| Compound | Symmetry | Theory | Remark | Bulk elastic modulus [GPa] |
|---|---|---|---|---|
| Zn₂Sn₂PAs₃ | C2 | PBEsol | - | 64 |
| V2PtC | R3m | HSE06 | - | 275 |
| HfZr₃Ga₄ | Cm | PET-OMAD-S (machine-learned potential) | - | 110 |
| AsP₅ | Cm | rev-vdW-DF2 | - | 33 |
| MgTiFe₄ | F4̄3m | EAM (force field) | - | 158 |
| Hf3Zn2In | P4/mmm | PBEsol | - | 115 |
| SrAl₂Se₄ | P4/nbm | PBEsol | - | 34 |
| NaAgSe | Cmme | r²SCAN | doubtful: it relaxed to a cell whose proportions differ from the given one's by over 8% | 26 |
| CsNaCdTe₂ | I4̄m2 | PET-OMAD-S (machine-learned potential) | - | 17 |
| chalcopyrite AgTlSe2 | I-42d | LDA | - | 55 |
| NbPt | P4/mmm | r²SCAN | - | 250 |
| Ba4CaS5 | I4/mmm | PBEsol | - | 48 |